Simulation summary

[r²SCAN] ZnSe (zinc selenide) (F-43m), substitutional Na on the Zn site at the Zn-core 30° Shockley partial, Burgers vector 1/6⟨112⟩, line along ⟨110⟩, glide plane (111), core structure: glide set, unreconstructed, one defect per 16.0 Å of line: nearest-neighbor distance of Na in bulk, q = -1 = 2.67 Å, Löwdin charge of Na in the bulk, charge state -1 = 0.62 e